DFT results

crystal  case  theory  mean length of the stretching bonds [Å]
hydroxylated (101) face of α-cristobalite SiO<sub>2</sub> with 4.9 OH nm⁻² present as single silanols  band of the Si-O stretch of OH bonded to Si (mixed with the motion of the slab's own bonds; one mode per cell) at the reacting site before the step O-HfCl3* + H2 → O-HfHCl2* + HCl (earlier: HfCl4 binds at O-H and loses Cl as HCl), cell area 1.6 nm²  rev-vdW-DF2  1.647